Calculated properties

## pristine Mo(110) slab, band of the C-O stretch of O bonded to C and three Mo (one mode per cell) at the reacting site after the step W(CO)6 → W(CO)5* + CO*, 1.1 nm² cell
rev-vdW-DF2 results
remark: the product may have lower forms
mean length of the stretching bonds: 1.355 Å

## non-crystalline Al2O3 layer over a non-crystalline InGa3Zn2O8 underlayer, Al atom (bonded to 4 O at 1.74 to 1.78 Å; 2.2 Å from the defect's centre; 0.1 Å into the amorphous InGa3Zn2O8 from the interface) at an O vacancy (charge 0; 0.2 Å into the amorphous InGa3Zn2O8 from the interface) in a stack
PBEsol ΔSCF on HSE06 geometries results
remark: atoms' shifts narrowly missed their lab check; one small model of the interface; the frozen core made Al's shifts 12% off in test molecules
core-level Al 2p binding-energy shift (relative to the same atom without the defect): -0.06 eV
initial-state part of the Al 2p shift (relative to the same atom without the defect): -0.09 eV
final-state (screening) part of the Al 2p shift (relative to the same atom without the defect): 0.03 eV

## SiH2Cl2* → SiHCl2* + H* on Co-precovered, Si-terminated CoSi2(111) (5.4 Co/nm²), 1.12 nm² cell
r2SCAN+rVV10//rev-vdW-DF2 results
remark: the same calculation in rev-vdW-DF2 missed its lab check on clean surfaces' barriers; may include the slab's own magnetism
reverse activation barrier from the separately adsorbed products: 0.28 eV
energy of the transition state relative to the gas-phase reactant: -2.44 eV

## amorphous gallium zinc oxide with an atomic Ga:Zn ratio of 5:1, O atom (bonded to 2 Ga and 1 Zn; 3.68 Å from the defect) at interstitial H (charge -1; as a hydroxyl; nearest metals Zn at 2.3 Å, Ga at 2.3 Å, Ga at 2.4 Å, Ga at 2.7 Å and Ga at 3.0 Å)
DFT (r2SCAN) results
remark: not checked against measurements; a learned potential made the glass; metals trap two of the electrons; includes a lasting rearrangement of the glass; without the cell's charged background, about 0.2 eV higher per unit of positive charge; with the core hole its sign may differ
initial-state O 1s binding-energy shift (relative to its element's mean in the defect-free film): 0.21 eV
initial-state O 1s binding-energy shift (relative to the same atom without the defect): 0.53 eV

## a regular Si-O bond near the interface of SiO2 on the polar faces of Al0.25Ga0.75N, 1.4 Å into the amorphous SiO2 from interface 2, the N face, (000-1), of Al0.25Ga0.75N against SiO2, total charge 0, reaction: Si-O + H2 → Si-H + H-O
HISS results
remark: one path at one site in one model; the bonds that change differ from those named; the products have a lower arrangement; not checked against measurements
reverse barrier: 1.31 eV

## orthorhombic (Pca2_1) ZrO2(001) ferroelectric capacitor with Ti-terminated TiN(111) electrodes at zero bias, 8 cation planes thick, rock-salt TiN strained to fit the film, abrupt single-domain model, polarization counted from cubic fluorite, with 1 O removed for each outermost cation at its top interface, polarized away from the top interface, planes counted from the interface that the polarization points away from
r2SCAN+rVV10 results
remark: not checked against measurements
out-of-plane polar cation-anion offset in cation plane 2: 0.19 Å
out-of-plane polar cation-anion offset in cation plane 3: 0.23 Å
out-of-plane polar cation-anion offset in cation plane 4: 0.23 Å
out-of-plane polar cation-anion offset in cation plane 5: 0.23 Å
out-of-plane polar cation-anion offset in cation plane 6: 0.23 Å
out-of-plane polar cation-anion offset in cation plane 7: 0.22 Å

## ScBr3* → ScBr2* + Br* on Al/Sc-terminated Al3Sc(111) with 8.6 preadsorbed CH3 per nm², 1.16 nm² cell
optB88-vdW//rev-vdW-DF2 results
remark: the same calculation in rev-vdW-DF2 missed its lab check on clean surfaces' barriers; the layer rearranges into a higher form than its reference, and a lower one may exist; the barrier may be too high, as the path starts above the reactants' lowest state; the saddle has no imaginary mode on a rigid slab
activation barrier from the adsorbed reactant: 1.97 eV

## α-germanium, substitutional Fe dopant (Fe(Ge)), at the measured lattice, charge -2, spin 2, about D2d symmetry, nucleus: Ge with 4 Ge at 2.44 to 2.45 Å, 6.18 Å from the atom with the most spin, mean of 8 alike
hybrid DFT (HSE06) results
remark: the isotropic part lacks core polarization
principal ⁷³Ge hyperfine value (smallest in size): -1.91 MHz
principal ⁷³Ge hyperfine value (middle in size): -1.94 MHz
principal ⁷³Ge hyperfine value (largest in size): -2.31 MHz

## gas-phase dissociative ionization e⁻ + Si(SiMe3)F3 → Si(SiMe3)F2 + F⁺ + 2 e⁻
CCSD(T)//ωB97X-D3(BJ) results
remark: not checked against measurements
thermochemical threshold energy at 0 K: 24.24 eV

## the gas-phase oxidative addition Ru(PhEt) + Cl2 → Ru(PhEt)Cl2, PhEt: ethylbenzene
ωB97X-V results
Hirshfeld charge on the Ru in the first reactant: 0.20 e

## α-aluminum oxide in R-3c, Ge-Y pair (Ge(Al)–Y(Al)), charge 0, spin 1/2, about C3 symmetry
r2SCAN on HSE06 geometries results
remark: this charge is never the stable one
net spin on all the Al atoms: 0.02 electrons
net spin on all the Ge atoms: 0.39 electrons
net spin on all the O atoms: 0.59 electrons
net spin on all the Y atoms: 0.00 electrons

## the aqueous cleavage of the Si-N bond of Si(NHSiH3)F2-NHSiH3 (a cluster model of silicon nitride) by F⁻, 3 further explicit waters, etchant at 1 mol/L, an alternative to the lowest path found, associative path
LC-ωPBE-D3(BJ)/SMD//B3LYP-D4 results
remark: this method missed its lab check; ωB97M-V's Si-N barriers are far below those from measured etch rates
Gibbs energy barrier at 25 °C (largest rise from the reactants or any minimum reached first): 64.5 kJ/mol

## germanium vacancy close to the Ge(001)/HfO2 interface, 4.7 Å into the Ge from interface 1, the upper (001) face of Ge against HfO2, at a site bonded to 4 Ge
DFT (r2SCAN) results
remark: one site in one model; not converged with the cell's size; the same calculation in HSE06 missed its lab check
transition level above valence band of Ge (-1/-2): 0.02 eV

## solid Hf(C6H10NO2)2(OtBu)2 (C6H10NO2 has SMILES CC([O-])=CC(=O)N(C)C), molecular crystal, space group C2/c, 2 formula units per primitive cell, hypothetical packing copied from the Ti analogue
PBE0-D4//rev-vdW-DF2 results
remark: the same calculation in rev-vdW-DF2 missed its lab check on differences between like compounds; melting and decomposition are ignored; this method overstates metal-organics' vapor pressures, on average over tenfold; a very soft mode may overstate the entropy and pressure
log10 of the vapor pressure in Pa (25 °C): -0.7
log10 of the vapor pressure in Pa (75 °C): 2.5
log10 of the vapor pressure in Pa (125 °C): 4.9
log10 of the vapor pressure in Pa (175 °C): 6.7
sublimation temperature at a vapor pressure of 1 Torr: 342 K

## cubic diamond (carbon), substitutional Se dopant (Se(C)), charge +1, spin 1/2, about Cs symmetry, nucleus: C with 4 C at 1.54 to 1.57 Å, 2.93 Å from the atom with the most spin
r2SCAN on HSE06 geometries results
remark: in a test radical the isotropic part was over 25% off the all-electron value
isotropic ¹³C hyperfine coupling a: 38.2 MHz
axial ¹³C hyperfine coupling b (A∥ = a + 2b): 1.03 MHz

## MgAl2O4 spinel in Fd-3m, Ta on Al's site
hybrid DFT (HSE06) results
distance from the Ta atom to its nearest neighbour, O (charge -1): 2.17 Å
displacement of the Ta atom from the lattice site (charge -1): 0.11 Å

## Ti adatom on W(211)
transition-state theory on RPBE with PBEsol's prefactor results
remark: the same calculation in r2SCAN+rVV10 missed its lab check on barriers
rate per path of hopping in the easiest direction (25 °C): 4700 s⁻¹
rate per path of hopping in the easiest direction (100 °C): 290000 s⁻¹
rate per path of hopping in the easiest direction (250 °C): 3.2e+07 s⁻¹
rate per path of hopping in the easiest direction (400 °C): 4.3e+08 s⁻¹

## hafnium orthosilicate (HfSiO4) in I4_1/amd, Fe replacing Hf (Fe(Hf)), net spin 7 μB at charge +1 and 6 μB at charge 0, in a metastable form at charge +1
DD-r2SCAN results
remark: the spin is unsure; such values missed their lab check
effective phonon energy (charge +1, along the +1/0 configuration coordinate): 30 meV
relaxation energy (charge 0, from the geometry of charge +1): 1.47 eV
Huang Rhys factor (charge 0, from the geometry of charge +1): 38
effective phonon energy (charge 0, along the +1/0 configuration coordinate): 34 meV
emission width at 0 K (electron capture at charge +1): 0.59 eV

## zinc blende aluminum antimonide, Bi replacing Sb (Bi(Sb))
r2SCAN+rVV10 results
Bader charge of the Bi atom (defect charge 0): -1.68 e

## amorphous InGaZnO4 with 6.9 OH per nm², band of the antisymmetric C-H stretch of CH3 bonded to Si (6 modes per cell) at the reacting site after the step O-H* + SiMe3(NMe2) → O-SiMe3* + HNMe2, 1.2 nm² cell
DFT (PBEsol) results
remark: not checked against measurements; one small patch, and a learned potential made the glass; the product may have lower forms
infrared intensity (per cell, field normal to the surface): 11 km/mol

## bare Ta(110), W atom (in C5O5W; bonded to 5 C, and to 2 Ta of the surface) of reacted W(CO)6 (split into C5O5W (on Ta) and CO (on Ta)), coverage 0.81 per nm²
r2SCAN+rVV10 results
remark: other products may be lower
shortest bond length W-C: 2.00 Å
longest bond length W-C: 2.26 Å
shortest bond length W-Ta (to the surface): 2.72 Å
longest bond length W-Ta (to the surface): 2.82 Å
height above the adsorbate-free surface's top heavy atom: 2.2 Å

## ordered PbZr0.5Ti0.5O3 in R3m, Rh replacing Ti (Rh(Ti))
DFT (r2SCAN) results
distance from the Rh atom to its nearest neighbour, O (charge +2): 1.91 Å
displacement of the Rh atom from the lattice site (charge +2): 0.11 Å
distance from the Rh atom to its nearest neighbour, O (charge +1): 1.86 Å
displacement of the Rh atom from the lattice site (charge +1): 0.12 Å
distance from the Rh atom to its nearest neighbour, O (charge 0): 1.97 Å
displacement of the Rh atom from the lattice site (charge 0): 0.11 Å

## amorphous gallium zinc oxide with an atomic Ga:Zn ratio of 1:5, O atom (bonded to 1 Ga and 3 Zn; 2.71 Å from the defect) at interstitial H (charge -1; as H on metal; nearest metals Zn at 1.7 Å, Zn at 1.8 Å, Zn at 2.9 Å, Zn at 3.0 Å and Ga at 3.1 Å)
DFT (r2SCAN) results
remark: not checked against measurements; a learned potential made the glass; usually not the lowest form at this charge; without the cell's charged background, about 0.2 eV higher per unit of positive charge; with the core hole its sign may differ
initial-state O 1s binding-energy shift (relative to its element's mean in the defect-free film): 0.13 eV
initial-state O 1s binding-energy shift (relative to the same atom without the defect): -0.24 eV

## inward diffusion of C at the Si/Ti-terminated TiSi(210) surface, axes b < c < a, 1.0 C atoms/nm², from its most stable site up to 2.15 Å deep to that 2.15 to 4.3 Å deep
RPBE + harmonic transition-state theory on rescaled rev-vdW-DF2 geometries and vibrations results
remark: not checked against measurements; a host atom moved far off its site
log10 of the rate constant in s⁻¹ (200 °C): -5.4
log10 of the rate constant in s⁻¹ (300 °C): -2.2
log10 of the rate constant in s⁻¹ (400 °C): 0.0